First-principles data

crystal, symmetry, method, excess enthalpy over a mechanical mixture of Fm-3m LaTe and Fm-3m PbTe [meV atom⁻¹]
LaPbTe2, P4/mmm, PET-OMAD-S (machine-learned potential), 27.61